[r2SCAN] MgAgAu2 (space group I4/mmm): electric field gradient Vzz at Au = 6.36 ×10²¹ V/m², EFG asymmetry (Au) = 0.00, absolute value of the nuclear quadrupole coupling constant of gold = 84.2 MHz, maximum gold nuclear quadrupole resonance (NQR) frequency = 42.1 MHz
[r2SCAN] CoNi4Ir (space group P-1), 193Ir Mössbauer spectrum: quadrupole splitting (QS) at the Ir site = 0.17 mm/s, electric field gradient Vzz at Ir = 1.09 ×10²¹ V/m², EFG asymmetry (Ir) = 0.29
[r2SCAN] AuBi₃Ni (space group No. 12), 197Au Mössbauer parameters: quadrupole splitting (QS) at the Au site = -1.29 mm/s, electric field gradient Vzz at Au = -11.9 ×10²¹ V/m², EFG asymmetry (Au) = 0.38
[HSE06 + spin-orbit coupling] La2Cu2O2SeS (space group P4mm), electrons: S (900 K, doping 1e+18 cm⁻³) = -642 μV K⁻¹, S (900 K, doping 1e+19 cm⁻³) = -445 μV K⁻¹, S (900 K, doping 1e+20 cm⁻³) = -255 μV K⁻¹, S (900 K, doping 1e+21 cm⁻³) = -119 μV K⁻¹
[r2SCAN+rVV10] B₂F₈Ge (space group No. 5): 1D u_rms(Ge) at 0 K = 0.051 Å, 1D u_rms(B) at 0 K = 0.059 Å, 1D u_rms(F) at 0 K = 0.069 Å
[HSE06] Rb2Cu(O2)Cl4 (space group I4/mmm): calculated energy band gap = 2.91 eV
[r2SCAN + spin-orbit coupling] W2MoS6 (space group P3m1), electrons (remark: The undoped crystal's own electrons and holes change the coefficient by 10 μV/K or more up to 10¹⁸ per cm³ at 900 K, and the second set's often at heavier doping and lower temperature too. Those values hang on the gap, and on giving electrons and holes the same relaxation time. r2SCAN usually makes a gap too narrow. HSE06 gives these bands a gap of 1.35 eV): max. power factor/τ (Seebeck magnitude ≥ 100 μV/K, T = 300 K) = 7.8 ×10¹⁰ W/(m K² s)
[r2SCAN] Al₄Au₂Y₃ (space group No. 12): electric field gradient Vzz at Au = 34.8 ×10²¹ V/m², EFG asymmetry (Au) = 0.28, absolute value of the nuclear quadrupole coupling constant of gold = 461 MHz, maximum gold nuclear quadrupole resonance (NQR) frequency = 233 MHz
[r2SCAN] AuHf₃Ni₂Zn₃ (space group No. 189), 197Au Mössbauer parameters: quadrupole splitting (QS) at the Au site = 1.82 mm/s, electric field gradient Vzz at Au = 17.1 ×10²¹ V/m², EFG asymmetry (Au) = 0.00
[r2SCAN] α-AgO₃V (space group No. 15): 1D u_rms(Ag) at 0 K = 0.052 Å, 1D u_rms(V) at 0 K = 0.046 Å, 1D u_rms(O) at 0 K = 0.070 Å
[r2SCAN + spin-orbit coupling] CoNbRh (space group No. 46): orbital moment μL of Rh for spins parallel to the c axis = 0.004 Bohr magnetons
[r2SCAN] Ir₆RhTi (space group No. 225), 193Ir Mössbauer parameters: quadrupole splitting (QS) at the Ir site = 1.24 mm/s, electric field gradient Vzz at Ir = 8.02 ×10²¹ V/m², EFG asymmetry (Ir) = 0.15
[r2SCAN] CoHf₄Pt (space group No. 97): electric field gradient Vzz at Pt = -10.6 ×10²¹ V/m², EFG asymmetry (Pt) = 0.04
[HSE06 + spin-orbit coupling] Hf₂Ru₃Sb₂ (space group No. 160): undoped Seebeck coefficient at 600 K = 695 μV K⁻¹, undoped Seebeck coefficient at 900 K = 497 μV K⁻¹
[r2SCAN] AuHf₂Pd₆ (space group No. 12): electric field gradient Vzz at Hf = 3.78 ×10²¹ V/m², EFG asymmetry (Hf) = 0.98, maximum hafnium nuclear quadrupole resonance (NQR) frequency = 59.1 MHz, electric field gradient Vzz at Au = -24.2 ×10²¹ V/m², EFG asymmetry (Au) = 0.19
[r2SCAN + spin-orbit coupling] As₃FeMn₃Rh₂ (space group No. 38): orbital moment per Fe atom (M ∥ a) = 0.050 Bohr magnetons, orbital moment μL of Fe for spins parallel to the c axis = 0.064 Bohr magnetons